DFT (r2SCAN) gives a (100)-oriented AgIn4Mg5 surface (P4/mmm) (terminated by In (out of AgIn4), with 2 Mg (out of 5 Mg), AgIn3 (out of AgIn4) and 5 Mg beneath) a work function φ of 3.93 eV.

hybrid DFT (HSE06) gives the (02-21) surface of Ba3SrIrO6 (R-3c) (ending in O over BaSrO (out of BaSrO2) and O, from the bulk band edges) a VBM depth below vacuum of 3.14 eV.